[r2SCAN+rVV10] single N atom on AlN(0001) whose outermost Al atoms carry NH2 (75%) and NH3 (25%), coverage 1.00 per nm², reacted: N2H2 (with NH2 from the surface, on Al) (remark: not checked against measurements; the slab has an unscreened polarization field; other products may be lower): energy of reactive adsorption from the gas phase, negative for exothermic adsorption = -2.41 eV
[PBEsol on r2SCAN+rVV10 geometries] unsupported (100) nanosheet comprising 8 cationic layers of t-HfO2 (P42/nmc), hkl in the 3.6 × 3.6 × 5.2 Å cell setting, 4 H2O/37 Å² adsorbed on each face (remark: not checked against measurements; it may have no barrier to the lower form; some molecules are loosely bound and turn easily; sensitive to the arrangement of H; only metastable): vacuum-level difference ΔE_vac between the two sides (absolute value) = 0.53 eV
[RPBE//rev-vdW-DF2] the reaction H2* → 2 H* on Ru(0001) precovered with 2.5 (Cp) per nm², 1.59 nm² cell (remark: not checked against measurements; an adsorbed state may be short-lived): reaction energy relative to isolated adsorbed species, without coadsorbate interactions = -0.87 eV
[ωB97M-V//ωB97X-D3(BJ)] gaseous Al(CH2SiMe3)Cl2, name: dichloro(trimethylsilylmethyl)aluminium: Al 3p weight in the excess-electron MO of the relaxed anion = 42 %, Al 3s weight in the excess-electron MO of the relaxed anion = 27 %, Cl 3p weight in the excess-electron MO of the relaxed anion = 12 %, C 2p weight in the excess-electron MO of the relaxed anion = 6 %, contribution from outside the free atoms' occupied shells to the extra electron's orbital in the optimised anion = 7 %, rms radius of the anion orbital holding the extra electron after geometry relaxation = 2.2 Å
[r2SCAN with semicore states] In-Ga-Zn oxide (amorphous, 1:4:1 metal atomic ratio), O atom (bonded to 2 In and 2 Zn at 2.00 to 2.25 Å), melt-quench model no. 2, without defects (remark: such values missed their lab check; a learned potential made the glass): ¹⁷O QCC (C_Q) = -3.05 MHz
[HSE06-D3(BJ)//r2SCAN+rVV10] F-terminated m-HfO2(-111) (18.3 F nm⁻²), reaction Hf(CO)2* + 4 F* → Hf vacancy + HfF4(CO)2(g) at a top Hf atom (originally bonded to already come out onto the surface, 6.3 Å from its site, and has 6 F), rebuilt surface geometry, in-plane cell area 1.31 nm² (remark: not checked against measurements; the surface has many rebuilt forms, and lower ones may exist; the surface is metastable, as it has a lower form): energy change on desorption of the etch product = 2.73 eV
[transition-state theory on ωB97M(2)//PBE0-D3(BJ)] gas-phase reaction SbH3 + NH3 → SbH2(NH2) + H2 (remark: not checked against measurements; the barrier from the reactants' complex may be much higher): log10(k′/s⁻¹), with k′ the pseudo-first-order rate constant at 100 Pa co-reactant and 200 °C = -17.9, log10(k′/s⁻¹), with k′ the pseudo-first-order rate constant at 100 Pa co-reactant and 300 °C = -14.1, log10(k′/s⁻¹), with k′ the pseudo-first-order rate constant at 100 Pa co-reactant and 400 °C = -11.5
[HSE06-D3(BJ)//r2SCAN+rVV10] H-terminated Si(110) (one H per surface Si atom), etch step (*Si)(*SiH)2SiH + HF(g) → (*SiH)2SiHF + *SiH (HF breaking the Si-Si back bond), in-plane cell area of 1.25 nm² (remark: r2SCAN+rVV10 missed its lab check on barriers): Ea (from the adsorbed state) = 1.97 eV, E(TS) − E(separated reactants) = 1.84 eV, ΔE‡_rev = 2.27 eV